Calculated properties

At the EV93 level, a neutral vacant I site (VI) (site 1 of 2) in In2YNaI6 (R3) (30-atom cell) shows a net spin magnetic moment per cell of 1.012 μB and a maximum local spin moment of 0.175 μB. According to r2SCAN+rVV10, Rh substituting for Cd in cinnabar-type CdTe (P3121) (1 in 12) (remark: doubtful) has a net spin magnetic moment per cell of 1 μB and a maximum local spin moment of 0.629 μB. At the HSE06 level, a Ru dopant on a Fe site (RuFe) in L12 Pd3Fe (Pm-3m) (1 in 8) (remark: doubtful) shows a net spin magnetic moment per cell of 34.89 μB. At the r2SCAN level, neutral Li in an interstitial position (Li_i) in CrPSe4 (P-1) (36-atom cell) shows a net spin magnetic moment per cell of 19 μB and a maximum local spin moment of 3.318 μB.